Simulation summary

With BLYP, we obtain for insizwaite (platinum dibismuthide) a near-Fermi-level density of states (DOS, window half-width ≈ 0.4 eV) of 0.499 states/eV per atom.
With rev-vdW-DF2, we obtain for Ti4S3SeTe4 in P3m1 (remark: doubtful) a near-Fermi-level density of states (DOS, window half-width ≈ 0.4 eV) of 0.810 states/eV per atom.
With mBEEF, we obtain for Sc4NiPt3Cu4Sn4 in P-43m (+2% biaxial strain in the (001) plane) a near-Fermi-level density of states (DOS, window half-width ≈ 0.4 eV) of 0.336 states/eV per atom.
With LDA, we obtain for AgPtB in P-3m1, No. 164 (-3% uniaxial deformation along [11-20]) (remark: doubtful: the cells may differ in a second way, such as a distortion that only some of them made, so their differences needn't come from the stated change) a near-Fermi-level density of states (DOS, window half-width ≈ 0.4 eV) of 0.368 states/eV per atom.
With LDA, we obtain for Cu8Ti3 in C2/m, No. 12 a near-Fermi-level density of states (DOS, window half-width ≈ 0.4 eV) of 0.758 states/eV per atom and a largest atomic spin magnetic moment of 0.000 Bohr magnetons.
With LDA, we obtain for TiNb2AlC2 in P63/mmc, No. 194 (constrained to the TiMo2AlC2 lattice) a near-Fermi-level density of states (DOS, window half-width ≈ 0.4 eV) of 0.257 states/eV per atom.
With r2SCAN, we obtain for La6Sn3O2 in I4/mmm, No. 139 (biaxially strained by +0.8% in the (001) plane) a near-Fermi-level density of states (DOS, window half-width ≈ 0.4 eV) of 0.501 states/eV per atom, a strain energy E_s of 1.352 meV per atom and an average in-plane normal stress (+ tensile, − compressive) of 0.938 GPa.
With PBEsol, we obtain for Pt5Cu7 in Cmmm, No. 65 a near-Fermi-level density of states (DOS, window half-width ≈ 0.4 eV) of 0.634 states/eV per atom, a Hill-averaged shear modulus G_H of 58.69 GPa, a Young's modulus E in the Hill approximation of 161.3 GPa, a Hill-averaged Poisson ratio of 0.374, a longitudinal wave velocity of the polycrystalline aggregate of 4.410 km s⁻¹ and a transverse wave speed c_T in a polycrystalline solid of 1.976 km s⁻¹.